First-principles data

With DFT (PBEsol), we obtain for a 2D form of ordered GeS0.5Se0.5 (uniaxially strained in-plane by +2%, normal to a shortest lattice vector) a frequency of the lowest Γ-point optical mode (negative values denote imaginary frequencies) of 79.14 cm⁻¹.
Calculations on Co6WTa (space group P-6m2, hexagonal) with SevenNet-l3i5 (machine-learned potential) yield a frequency of the lowest Γ-point optical mode (negative values denote imaginary frequencies) of 72.85 cm⁻¹.
With revPBE, we obtain for hexagonal diamond (C) an isotropic shear modulus μ (Hill approximation) of 507.8 GPa, an isotropic Young's modulus in the Voigt–Reuss–Hill (VRH) scheme of 1079 GPa, a C11 of 1140 GPa, a C12 of 88.04 GPa and a C13 of -0.62 GPa. In the lab, C (diamond, Fd-3m) shows a shear modulus of 520 GPa and a Young's modulus of 1000 GPa (298 K).
Calculations on W3MoO12 (space group I4mm) (-0.75% biaxial strain in the (100) plane) with PET-OMat-S (machine-learned potential) yield a strain-induced change in total energy of 2.434 meV atom⁻¹ and a direction-averaged in-plane stress σip (positive for tension) of -3.732 GPa.